Computed values

When Al incorporated on the Hf sublattice complexed with La incorporated on the Zr sublattice in ordered Hf₀.₅Zr₀.₅O₂ (#7) (polar orthorhombic phase, alternating Hf/Zr (001) layers, charge state -2) is calculated with r2SCAN meta-GGA (remark: such values missed their lab check, which had only other elements), the Zr 3d binding energy shift relative to defect-free bulk in the initial-state approximation (single atom 3.6 Å from the defect centre) is -0.57 eV and the Zr 3d binding energy shift relative to defect-free bulk in the initial-state approximation (single atom 4.5 Å from the defect centre) is -0.27 eV.